compound  system  method  remark  quadrupole coupling C_Q of ⁷¹Ga [MHz]  field-gradient asymmetry η
low-density amorphous InGaZnO4 (4.75 g/cm³)  Ga atom (neighbours O at 1.81, 1.85 and 1.87 Å; H at 1.60 Å; nearest metal Zn at 2.84 Å; 1.6 Å from the defect) at an O vacancy holding one H (charge -1; as H on metal; the missing O was bonded to 2 In and 1 Ga; nearest metals Ga at 1.8 Å, In at 2.2 Å, Zn at 2.7 Å, Ga at 3.0 Å and In at 3.2 Å)  r2SCAN  such values missed their lab check; a learned potential made the glass; it may ionize in a larger cell; metals trap two of the electrons, and in HSE06 such forms are almost never as stable as charge +1  -12.2  0.71